DFT results

crystal  space group  system  method  remark  result
palladium nickel silicide (PdNiSi2)  Pmn2_1, No. 31  at the lattice parameters of CoNiSi2  r2SCAN  -  mean density of states in a window of roughly ±0.2 eV centred on E_F 0.252 states/eV per atom
Lu-Ni-Ga compound LuNi4Ga  F-43m, No. 216  -  optB88-vdW  -  mean density of states in a window of roughly ±0.2 eV centred on E_F 0.745 states/eV per atom
iron nickel fluoride (FeNiF6)  R-3, No. 148  -  PBEsol  -  mean density of states in a window of roughly ±0.2 eV centred on E_F 0.724 states/eV per atom; degree of spin polarisation around E_F 99.93 %; G_Hill 33.88 GPa; Hill Young's modulus E_H 74.96 GPa; elastic constant C11 64.76 GPa; elastic constant C12 -11.59 GPa
Pd-In compound Pd2In  Fd-3m, No. 227  at the lattice parameters of Ni2In  HSE06  -  mean density of states in a window of roughly ±0.2 eV centred on E_F 0.394 states/eV per atom
Sr-Zn-Au compound Sr4ZnAu  P4/mmm, No. 123  -  rev-vdW-DF2  -  mean density of states in a window of roughly ±0.2 eV centred on E_F 1.335 states/eV per atom
V-Nb-Fe compound V2NbFe  Fm-3m, No. 225  -  revTPSS  -  mean density of states in a window of roughly ±0.2 eV centred on E_F 0.684 states/eV per atom; mean magnitude of the group velocity on the Fermi surface 3.977 10⁵ m/s
ordered MgGe0.5Si0.5  Amm2, No. 38  -  HSE06  -  mean density of states in a window of roughly ±0.2 eV centred on E_F 0.287 states/eV per atom
CsAgAlF6  C2  -  SOGGA  -  mean density of states in a window of roughly ±0.2 eV centred on E_F 0.709 states/eV per atom
Pb3SnC2Ge2  Pmm2, No. 25  +1.6% (001) biaxial strain  PBEsol  -  mean density of states in a window of roughly ±0.2 eV centred on E_F 0.286 states/eV per atom; strain energy E_s 3.293 meV per atom; mean in-plane normal stress in the tension-positive convention 1.355 GPa
LaCu3Al2  P6/mmm  -  GAM  doubtful  mean density of states in a window of roughly ±0.2 eV centred on E_F 0.480 states/eV per atom
MoZrSe3Te  P3m1, No. 156  -0.5% (0001) biaxial strain  HSE03  -  mean density of states in a window of roughly ±0.2 eV centred on E_F 0.307 states/eV per atom
TaNbMoAl  P4mm  -  HSE06  -  mean density of states in a window of roughly ±0.2 eV centred on E_F 0.461 states/eV per atom; mean magnitude of the group velocity on the Fermi surface 3.971 10⁵ m/s